Simulation summary

Formula & System & Functional & Remark & Result \\
\hline
amorphous TiSi2O6 & reaction Ti-O + NH3 → Ti-NH2 + H-O of one molecule with one Ti-O bond, mean over 3 typical bonds & r²SCAN+rVV10 & barely checked against measurements; a learned potential made the glass; probably about 0.2 eV too low, to judge by coupled cluster on molecules; the search is unsure in glasses with a metal; at some sites the attacked bond doesn't fully break; at some sites a higher saddle may lie on the way & transition-state energy (relative to the free gas and the empty glass) 0.99 eV \\
a-In-Ga-O (cation ratio In:Ga = 1:1) & O atom (bonded to 3 Ga; to 1 In and 3 Ga without the defect; 3.03 Å from the defect) at an O vacancy holding one H (charge +1; as H on metal; the missing O was bonded to 3 In and 1 Ga; nearest metals In at 2.5 Å, In at 2.5 Å, In at 2.7 Å, Ga at 2.7 Å and In at 3.0 Å) & LAK on r²SCAN geometries & such values missed their lab check; a learned potential made the glass; includes a lasting rearrangement of the glass & quadrupole coupling C_Q of ¹⁷O 4.25 MHz \\
adsorbed Ti(CH$_3$)Cl$_3$ on the aluminum-terminated (110) surface of Al$_3$Ti already bearing 5.7 C$_2$H$_5$ per square nanometer & A = 1.4 nm² & r²SCAN+rVV10//rev-vdW-DF2 & the same calculation in rev-vdW-DF2 missed its lab check on clean surfaces; an adsorbed state may be short-lived; it binds differently on the clean surface & change in adsorption energy from the clean surface (positive if weaker) 1.94 eV \\
reaction Ir(EtCp)(cod)* → Ir(cyclo[CCH2CH2CHCHCH2CH2CH])(EtCp)* + H* on Ir(211) precovered with 7.7 CO per nm² & 1.82 nm² cell, cod: 1,5-cyclooctadiene & rev-vdW-DF2 & this method missed its lab check on clean surfaces' barriers; the barrier may be too high, as the path starts above the reactants' lowest state; any barrier to entering the layer is left out & energy of the transition state relative to the gas-phase reactant -0.05 eV \\